C at the asymmetric 31° grain boundary (-5 -3 4)/(-3 2 1) in θ-CuAl2 (lowest arrangement found, 3.63 solute atoms per nm²) was studied in r2SCAN (remark: the solute changed the boundary's structure; a lower structure may exist), where its nearest-neighbor C-Al distance (shortest) equals 1.96 Å and its avg. Voronoi volume (C solutes) equals 10.3 Å^3.
Within r2SCAN, C hopping between interstitial positions in platinum dialuminide (PtAl₂) (#225) (at the highest saddle for diffusion in three dimensions, C next to 2 Al and 2 Pt) is found to have a shortest C-Al interatomic distance of 1.93 Å, a shortest C-Pt interatomic distance of 2.05 Å, a distance between the C atom and the closest Al site of the perfect lattice of 1.62 Å and a jump length of C of 1.49 Å.